Simulation summary

crystal; space group; case; method; remark; result
GaAs; F4̄3m; Mn substituting for Ga at the As core of a 30° Shockley partial, Burgers vector 1/6⟨112⟩, line along ⟨110⟩, glide plane (111), core structure: glide set, with its core atoms paired along the line, one defect per 16.0 Å of line; r2SCAN meta-GGA; "this method missed its lab check in Si; includes the potential of a charged line, which depends on the cell"; defect–dislocation binding energy for q = -1, positive for attraction 0.52 eV
Si; Fd3̄m; W interstitial at the 90° Shockley partial dislocation, Burgers vector 1/6⟨112⟩, line along ⟨110⟩, glide plane (111), core structure: glide set, with the double-period reconstruction, one defect per 15.4 Å of line; HSE06 on r2SCAN geometries; the same calculation in r2SCAN missed its lab check; "E_b to the dislocation (E_b > 0 attractive), E_F − E_VBM = 0.09 eV 0.46 eV; E_b to the dislocation (E_b > 0 attractive), E_F − E_VBM = 0.97 eV 0.50 eV"
SiC; P63mc; Al on Si's site at the C core of the basal 90° Shockley partial, 4H polytype, Burgers vector 1/3⟨1-100⟩, line along ⟨11-20⟩, glide plane (0001), core structure: glide set, with the double-period reconstruction, one defect per 12.3 Å of line; r2SCAN meta-GGA; this method missed its lab check in Si; defect–dislocation binding energy for q = -1, positive for attraction 0.49 eV
GaN; P6₃mc; substitutional H on the N site at a mixed-type threading dislocation with b = a + c, 1/3⟨11-23⟩(11̄00) slip system, dislocation line along [0001], lowest-energy core configuration found, 1 defect per 10.4 Å of dislocation length; HSE06 on r2SCAN geometries; "the same calculation in r2SCAN missed its lab check in Si; may not be converged with the cell's size"; "defect–dislocation binding energy for q = +2, positive for attraction 3.05 eV; defect–dislocation binding energy for q = 0, positive for attraction 3.94 eV"